Crystal; Space group; Case; Functional; Result
PbGeO4; I-4m2; -; PET-OMat-S (machine-learned potential); lowest q = 0 optical phonon frequency ν_opt (minus sign if imaginary) -43.14 cm-1
Sr2SeTe; R-3m; -; DFT-r2SCAN; "lowest q = 0 optical phonon frequency ν_opt (minus sign if imaginary) 96.09 cm-1; κl,avg (300 K) 6.987 W m⁻¹ K⁻¹; in-plane (⊥ c) lattice thermal conductivity at 300 K 6.673 W m⁻¹ K⁻¹; lattice thermal conductivity parallel to c (300 K) 7.615 W m⁻¹ K⁻¹; average lattice thermal conductivity of the isotopically pure crystal at 300 K 7.261 W m⁻¹ K⁻¹"
CaIrSn; P4/nmm; biaxial ε∥ = +3%, (001) plane; DFT-r2SCAN; lowest q = 0 optical phonon frequency ν_opt (minus sign if imaginary) 77.22 cm-1
Ti2RhPtIn2; P-6m2; -; DFT-HSE06; lowest q = 0 optical phonon frequency ν_opt (minus sign if imaginary) 46.47 cm-1
Mn2CuSi; P4/mmm; -; DFT-PBEsol; lowest q = 0 optical phonon frequency ν_opt (minus sign if imaginary) 181.6 cm-1
Al4CO4; Cmc2_1; uniaxial strain ε = +1.5% along [001]; DFT-HSE06; lowest q = 0 optical phonon frequency ν_opt (minus sign if imaginary) 159.4 cm-1
ZrPtCuAl; F-43m; -; DFT-HSE06; lowest q = 0 optical phonon frequency ν_opt (minus sign if imaginary) 91.05 cm-1
TaPt2; Cmcm; -; DFT-r2SCAN; lowest q = 0 optical phonon frequency ν_opt (minus sign if imaginary) 50.59 cm-1